Computed values

1. gallium(III) arsenide (GaAs) in F-43m, ordered substitutional alloy with Mg occupying 1/8 of the Ga sites, neutral Ga7MgAs8 supercell, space group F-43m, uniaxial tension along [111], all other stress components relaxed: DFT (r2SCAN) distance between the Ga-As neighbours that the load stretches most (at 12.5% tensile strain) 2.785 Å, distance between the Ga-As neighbours that the load stretches most (at 14.4% tensile strain) 2.905 Å, distance between the Ga-As neighbours that the load stretches most (at 15% tensile strain) 2.962 Å, distance between the Ga-As neighbours that the load stretches most (at 15.6% tensile strain) 3.009 Å, distance between the Ga-As neighbours that the load stretches most (at 16.2% tensile strain) 3.157 Å, distance between the Ga-As neighbours that the load stretches most (at 17.5% tensile strain) 3.499 Å